Calculated properties

Calculations on orthorhombic NiIr (space group #47) (superlattice with 3/3 periodicity) with GGA-PBE yield a mean bond length at the Ni site for 12-fold coordination of 2.603 Å.